First-principles data

CdMg4STe4 in Imm2 / HSE06 / computed bandgap 2.5 eV
AsLi₂PZn₂ in Cm, monoclinic / HSE06 / mean As–neighbor distance (7 nearest neighbors) 2.571 Å / mean P–neighbor distance (7 nearest neighbors) 2.509 Å
CuAl4Si in R-3m / revTPSS / electronic density of states near the Fermi level (within about 0.2 eV) 0.312 states/eV per atom
AgPtW in P4/nmm, tetragonal, +2.4% isotropic strain within the (001) plane / HSE06 / electronic density of states near the Fermi level (within about 0.2 eV) 0.339 states/eV per atom / strain energy per atom 18.96 meV atom⁻¹ / average in-plane stress (tensile positive) 7.926 GPa